DFT results

Within r²SCAN, La3YMn2O8 (space group P4mm) is found to have a theoretical band gap on the k-point mesh, which may exceed the true gap (0 if below 0.1 eV) of 0.43 eV.

Within GGA-PBEsol, AlInN₅Sc₃ (space group No. 160) (+3% biaxial strain parallel to (0001)) is found to have a reciprocal of the direction-averaged inverse hole effective mass of 0.600 m_0 and an average in-plane stress (tensile positive) of 13.14 GPa.

Within MACE-MPA-0 (machine-learned potential), Sr2BiTaO6 (space group P4/mmm) is found to have a volume per atom of 16 A^3/atom.

Rb2S3 (space group Cmc21) was studied in TPSS, where its theoretical bandgap equals 1.6 eV.